First-principles data

(100) CoGe surface [Pnma], film 5.4 angstroms in thickness by hybrid DFT (HSE06) => spin polarisation near the Fermi level 5.51 %, largest spin moment on one atom 1.865 μB
(11-20) ordered Hg0.4Zn0.6Se0.4Te0.6 surface [R3m], film 6.5 angstroms in thickness by DFT (PBEsol) => surface energy 0.29 J/m2
Ta4Nb2C5 [C2/m], Cl substituting for C (site 3 of 3), 6.67% Cl by hybrid DFT (HSE06) => density of states within about 0.4 eV of the Fermi level 0.264 states/eV per atom
(0001) GaZn8Ni6 surface [R-3], film 9.7 angstroms in thickness by PET-OMat-S (machine-learned potential) => surface energy 1.17 J/m2
(010) HgSn5Se6 surface [C2/m], film 18.8 angstroms in thickness by HSEsol => calculated band gap 0.00 eV
ordered Mg0.2Cd0.8O, film with its surfaces parallel to the (001) planes, ≈9-Å-thick layer by DFT (r2SCAN) => ionization energy 4.96 eV
CuTaGe2 [P4/nmm], neutral Ge vacancy (V(Ge)) (next to 4 Cu and 4 Ta), 32-atom simulation cell by hybrid DFT (HSE06) => density of states within about 0.4 eV of the Fermi level 0.212 states/eV per atom
FeCoNi4S8 [I-4m2], neutral S vacancy (next to 1 Fe and 3 Ni), 28-atom cell by DFT (r2SCAN) (remark: doubtful) => density of states within about 0.4 eV of the Fermi level 0.444 states/eV per atom, spin polarisation near the Fermi level -45.51 %, net spin moment of the cell 5.362 μB, largest spin moment on one atom 3.147 μB
In7P3As3Sb [Imm2], Te substituting for P (site 2 of 3), 1 in 6 by r²SCAN+SOC (remark: doubtful: it includes the strain energy of another functional's geometry) => substitution energy 0.69 eV
TiIn2 [Cmmm] by MACE-MPA-0 (machine-learned potential) (remark: without LO-TO splitting) => top optical phonon 185 cm-1
IrScO4 [P2_1/c] by DFT (PBEsol) => lowest optical phonon at the zone centre (negative if imaginary) 88.48 cm⁻¹
(11-20) CuSrP surface [P-6m2], film 14.1 angstroms in thickness by r²SCAN+SOC => density of states within about 0.2 eV of the Fermi level 0.080 states/eV per atom
(110) ZnSr4Ba surface [P4/mmm], film 8.5 angstroms in thickness by hybrid DFT (HSE06) => work function 2.55 eV
Ga4NP2As [Pm] by SCAN+rVV10 => calculated gap between filled and empty levels 0.000 eV
Ga7As5Sb2 [Cm], substitutional Te on the Sb site (Te(Sb)) (site 1 of 2), substituted fraction x = 1/6 by DFT (PBEsol) (remark: doubtful) => substitution energy 0.13 eV
InRb2Br5 [P4/mmm] by SCAN => calculated band gap 2.27 eV
Ca3TaO6 [R-3], neutral O interstitial, 40-atom cell, from the pure elements by hybrid DFT (HSE06) (remark: doubtful: it includes the strain energy of another functional's geometry) => defect formation energy -2.13 eV
Cu2ZnSiS4 [Pmn21], I substituting for S (site 1 of 3), 3.12% I by r²SCAN+D3(BJ)-ATM => net spin moment of the cell 1 μB, largest spin moment on one atom 0.208 μB
enargite Cu3AsS4, substitutional Te on the Cu site (Te(Cu)) (site 2 of 2), substituted fraction x = 1/12 by hybrid DFT (HSE06) (remark: doubtful: it includes the strain energy of another functional's geometry) => substitution energy 3.70 eV
Ag2In3Bi [Fmm2], neutral Bi vacancy, 36-atom cell by DFT (r2SCAN) => density of states within about 0.4 eV of the Fermi level 0.390 states/eV per atom
ordered Mg0.5Zn0.5S [P-4m2], substitutional Br on the S site (Br(S)), +1.5% biaxial strain in the (001) plane, 1/16 doping by hybrid DFT (HSE06) (remark: doubtful: it includes the strain energy of another functional's geometry) => substitution energy 2.31 eV
3R-AlCuO2, substitutional Bi on the Cu site (Bi(Cu)), substituted fraction x = 1/13 by PBEsol0 => calculated widest gap near the Fermi level 1.783 eV, calculated gap between filled and empty levels 1.783 eV, net spin moment of the cell 2 μB, largest spin moment on one atom 0.510 μB
LiO2Cl [P4_2/ncm], free-standing 2D crystal, layer count 3 by r²SCAN+D3(BJ) => electron affinity 2.02 eV
Ti2NbCN2 [I4mm], (110) surface, 6.4 Å film by HSE12+SOC => calculated band gap 0.00 eV